crystal & symmetry & system & method & remark & result \\
\hline
dissociation of adsorbed RuCl₂(CO)₃ into adsorbed RuCl(CO)₃ and Cl on the Al/Ru-terminated RuAl(110) surface & - & - & harmonic transition-state theory on RPBE//rev-vdW-DF2 & the barrier may be too low, as DFT didn't follow the whole path; it probably has a faster way to split & log10 k$_f$(200 °C) in s⁻¹ 10.8; log10 k$_f$(300 °C) in s⁻¹ 11.0; log10 k$_f$(400 °C) in s⁻¹ 11.1; common logarithm of the rate constant of the back reaction in s⁻¹ per site, at 300 °C and unit coverages 7.3; log₁₀ of the surface reaction probability per collision from the gas phase at 300 °C 0.0 \\
monoclinic HfO2 & P21/c & C on O's site next to Lu on Hf's site, charge 0, spin 1/2, on the O site with 3 Hf at a mean 2.08 Å, about C1 symmetry, nucleus: C with 1 O at 1.47 Å and 2 Hf at 2.14 to 2.22 Å, part of the defect and with the most spin & r2SCAN on HSE06 geometries & - & integrated spin magnetization in the atom's Voronoi volume 0.717 electrons \\